DFT results

We ran HSE06 hybrid DFT on VCr7 (I4/mmm) and found that its theoretical band-gap energy is 0.00 eV.